Computed values

tetragonal Cl2 Se1 Zn2 (space group I-4m2) by HSE06 => calculated band gap 3.13 eV
tetragonal Cs1 O6 Te1 V1 (space group P4_1) by r²SCAN (remark: without LO-TO splitting) => highest phonon wavenumber at q = 0 (without LO–TO splitting) 912 cm-1
Li3Pd2Bi2 (space group R3m) by r²SCAN => minimum ħω_p over polarizations 5.59 eV, flat-surface absorptance averaged over the solar spectrum 31 %, plasmonic figure of merit −ε′/ε″ at 633 nm 2.80, optical reflectance for 633 nm light 80 %, visible light transmittance of a film 10 nm thick 75 %
tetragonal In1 O4 Re1 (space group I4_1/a) by r²SCAN+rVV10 => D_calc 6.05 g/cm³, energy above the convex hull of competing phases 233 meV/atom, cohesion energy 5.25 eV per atom
tetragonal Fe2 Li1 P2 (space group I4/mmm) by PBEsol => net spin moment 0.00 μB/atom
cubic Au1 Ge1 Zn1 (space group F-43m) by r²SCAN => flat-surface absorptance averaged over the solar spectrum 35 %, plasmonic figure of merit −ε′/ε″ at 633 nm 0.04, optical reflectance for 633 nm light 49 %, visible light transmittance of a film 10 nm thick 26 %, reflectance difference between polarizations at 633 nm 0 points, intermediate principal plasma energy normalized to the largest 1
orthorhombic Br1 F8 N1 (space group Cmc2_1) by HSE06 => calculated band gap 5.58 eV
tetragonal Ni3 Pd3 Sn1 Te2 (space group I4mm) by r²SCAN => net spin moment 0.00 μB/atom
orthorhombic F2 K1 N3 P2 (space group Pnc2), gap: HSE06, wavelength: 589, thickness: 500 by an independent-particle absorption spectrum (r²SCAN, shifted to HSE06's gap) => calculated blueshift of the optical absorption onset from the electronic band gap 0.06 eV, n at 589 nm 1.71, Δn(589 nm) 0.156
tetragonal Mg1 Pd2 Y2 (space group P4/mbm) by PBE => net spin moment 0.00 μB/atom
monoclinic Na1 Sb1 Se2 (space group Pc) by r²SCAN+rVV10 => net spin moment 0.00 μB/atom
half-Heusler LiZnAs (space group F-43m) by HSE06 (remark: without LO-TO splitting) => highest phonon wavenumber at q = 0 (without LO–TO splitting) 326 cm-1
SbOF (space group P212121) by r²SCAN+D4 => calculated band gap 4.09 eV
Sr7Tl6Br2 (space group Cmmm) by r²SCAN+rVV10 => V/N 33.1 A^3/atom
tetragonal Ru2 Th1 Zn2 (space group I4/mmm) by r²SCAN => V/N 18.3 A^3/atom
β-HgCrO4 by HSE06 => calculated Eg (direct) 2.70 eV
cubic Ca1 H3 Ni1 (space group Pm-3m) by r²SCAN => formation enthalpy -0.52 eV per atom
hexagonal Ca2 Ga1 Ge3 (space group P6_3/mmc) by r²SCAN => photon-energy span of the hyperbolic band 0.00 eV, C*ab 1, color coordinate L* 73, colour coordinate a* 0.00, CIELAB b* 1, minimum ħω_p over polarizations 2.66 eV
monoclinic C2 O3 Sc1 (space group C2/m) by r²SCAN+rVV10 => minimum optical vibrational frequency 90 cm-1, highest optical phonon frequency for q → 0 including the nonanalytic term 1860 cm-1, total width of the hyperbolic bands 594 cm-1, lowest polar transverse optical phonon frequency ωTO 105 cm-1
orthorhombic B1 Mg2 Nb1 O6 (space group Pnma) by r²SCAN => V/N 9.9 A^3/atom
rhombohedral Br2 C1 Lu2 (space group R-3m) by derived from a calculation of effective masses (r²SCAN on HSE06+D3's structure, without spin-orbit coupling) => electron DOS effective mass m*de (limited, r2SCAN) 1.23 m₀
hexagonal S2 Sc1 Tl1 (space group P6_3/mmc) by r²SCAN, of the electrons alone, at long wavelengths => optical index n 2.811, birefringence δ 0.144
cubic KMgCl3 by HSE06 => calculated Eg (direct) 6.21 eV, D_calc 2.27 g/cm³, energy above the convex hull of competing phases 22 meV/atom; vs measured: KMgCl3 (phase not stated): density = 2.2 g/cm³
As2O2Cl6 (space group P21/c) by r²SCAN+rVV10 => calculated Eg (direct) 3.11 eV
cubic Mg2 Te1 Zn1 (space group Fm-3m) by r²SCAN+rVV10, for the best-conducting or the mean polarisation => energy of the lowest-lying plasmon mode for the most conducting or the mean polarization 14.34 eV
spinel CdGa2O4 by a calculation of effective masses (r²SCAN on HSE06's structure, without spin-orbit coupling) => lowest hole effective mass in any crystal direction 1.72 m₀, mh* along the heaviest direction 1.72 m₀, energy separation between the highest and second-highest valence bands at the VBM k-point 0.31 eV, closest approach in energy of the next band to the lowest conduction band in the vicinity of the CBM 4.21 eV, closest approach in energy of the top valence band to the next lower band around the VBM 0.00 eV, magnitude of the exchange splitting of the conduction band edge 0.00 eV
trigonal Ac2 C1 N2 O2 (space group P-3m1) by r²SCAN+rVV10 => minimum optical vibrational frequency 70 cm-1, highest optical phonon frequency for q → 0 including the nonanalytic term 2178 cm-1, total width of the hyperbolic bands 279 cm-1
cubic Li1 Y1 Zn2 (space group Fm-3m) by PBEsol => net spin moment 0.00 μB/atom
InTi4N3 (space group P63/mmc) by PBEsol => D_calc 6.25 g/cm³, density of states at the Fermi level 0.25 per eV per atom
orthorhombic Au1 Cl6 Cs2 (space group Cmmm) by rev-vdW-DF2 => V/N 32.3 A^3/atom
tetragonal Be1 Cu1 Pd1 (space group P4/mmm) by r²SCAN => net spin moment 0.00 μB/atom
tetragonal Cs1 H1 Nb2 O5 (space group I4_1md) by PBE0 => net spin moment 0.00 μB/atom